| Compound | Case | Functional | Remark | Result |
|---|---|---|---|---|
| C substituting for Si at the coincidence interface of C54 TiSi2(001) with Si-terminated 3C-SiC(111) | area per solute 0.59 nm², commensurate at 3:7 surface cells, twist angle of 10.7°, in-plane strains of 1.6% and 1% in SiC, lattice axes labelled a < b < c | r2SCAN | not checked against measurements; an idealized interface, with no sites tried inside the SiC; includes a transfer of charge that parted faces wouldn't have | free-surface segregation energy from a substitutional site in bulk TiSi2 (negative if bound) (solute on the SiC fracture surface) -0.99 eV |
| S substituting for Ti at the coincidence interface of C54 TiSi2(001) with Ti-terminated TiN(111) | area per solute 1.38 nm², commensurate at 7:19 surface cells, twist angle of 4.2°, in-plane strains of -3.1% and -3.6% in TiN, lattice axes labelled a < b < c | r2SCAN | not checked against measurements; an idealized interface, with no sites tried inside the TiN; may not be fully relaxed; the host has moments that may be an artifact; the interface was relaxed in a higher electronic state; the conductor would break within itself first | free-surface segregation energy from a substitutional site in bulk TiSi2 (negative if bound) (solute on the TiSi2 fracture surface) -5.58 eV |